Calculated properties

Compound & Space group & System & Method & Result \\
\hline
C10H10AuN2O2S8 & P21/c & 197Au Mössbauer spectrum & r2SCAN+rVV10 & quadrupole splitting (Au) 1.65 mm/s; field gradient Vzz (Au) 14.6 ×10²¹ V/m²; field gradient's asymmetry (Au) 0.61 \\
Nd₃IrO₇ & Pm, monoclinic & - & r²SCAN & field gradient Vzz (Ir) 24.3 ×10²¹ V/m²; field gradient's asymmetry (Ir) 0.92; quadrupole coupling size (Ir) 480 MHz; highest NQR line (Ir) 271 MHz \\
PtP₂O₇ & P2₁/c, monoclinic & - & r2SCAN+SOC & undoped Seebeck coefficient with scattering by density of states (900 K) -1086 μV/K \\
MgCoP₄O₁₂ & C2/c, monoclinic & at T = 600 K & r2SCAN+U & median free path (heat carriers) 5.6 nm; median speed (heat carriers) 3.1 km/s; median lifetime (heat carriers) 1.9 ps \\